Simulation summary

With LDA, we obtain for fluorine replacing oxygen (F_O) (6-fold site) in Sr2HfRuO6 (strontium hafnium ruthenium oxide) (space group I4/m) (16.7% F doping) a net spin moment of the cell of 0.987 μB and a largest spin moment on one atom of 0.521 μB.
Calculations on lanthanum replacing calcium (La_Ca) in fluorite CaF2 (1/8 substitution) with LDA (remark: doubtful: the moment doesn't fit the electron count, so bands are partly filled on this k-mesh) yield a net spin moment of the cell of 0.799 μB and a largest spin moment on one atom of 0.187 μB.
Calculations on Ag substituting for Si (site 4 of 4) in SiO2 (space group P1) (1 in 8) with GGA-PBE yield a net spin moment of the cell of 1 μB and a largest spin moment on one atom of 0.305 μB.
With r2SCAN+rVV10, we obtain for Zn substituting for Mn in Ti2MnOs (space group Fm-3m) (1 in 8) (remark: doubtful) a net spin moment of the cell of 3.498 μB.
With r²SCAN, we obtain for aluminum replacing silicon (Al_Si) in Ge3O8Si (space group C2) (1/4 substitution) a net spin moment of the cell of 1 μB and a largest spin moment on one atom of 0.187 μB.
With GGA-PBE, we obtain for a neutral chlorine vacancy (V_Cl) in vacancy-ordered double perovskite Cl6PtRb2 (space group Fm-3m) (supercell of 36 atoms) a net spin moment of the cell of 1 μB and a largest spin moment on one atom of 0.545 μB.
With LAK, we obtain for neutral antisite sulfur on the silver sublattice (S_Ag) in AgCrS2 (silver chromium sulfide) (space group R3m) (-2% biaxial strain in the (0001) plane, 28-atom supercell) a net spin moment of the cell of 20 μB and a largest spin moment on one atom of 2.956 μB.
Calculations on bismuth replacing tin (Bi_Sn) (site 1 of 3) in C2SiSn (space group P3m1) (1/9 substitution) with mBJ (remark: doubtful) yield a net spin moment of the cell of 0.125 μB and a largest spin moment on one atom of 0.029 μB.
Calculations on phosphorus replacing oxygen (P_O) (site 3 of 3) in Ruddlesden–Popper Ba3O7Zr2 (1/14 substitution) with r²SCAN (remark: doubtful) yield a net spin moment of the cell of 0.335 μB and a largest spin moment on one atom of 0.126 μB.
With GGA-PBEsol, we obtain for a neutral Be vacancy (site 3 of 3) in Cd3Be3S5Se (space group P3m1) (36-atom cell) (remark: doubtful: the moment doesn't fit the electron count, so bands are partly filled on this k-mesh) a net spin moment of the cell of 1.629 μB and a largest spin moment on one atom of 0.253 μB.
With HSEsol, we obtain for tellurium replacing iodine (Te_I) in Cl2INa3 (space group P-3m1) (+2.4% biaxial strain in the (0001) plane (indexed on the ordered cell), 1 in 4) (remark: doubtful) a net spin moment of the cell of 1 μB.
With PBE+D3, we obtain for a neutral aluminum vacancy (V_Al) (site 1 of 2) in InGa3Al2N6 (indium gallium aluminum nitride) (space group Cm) (supercell of 36 atoms) a net spin moment of the cell of 3 μB and a largest spin moment on one atom of 0.642 μB.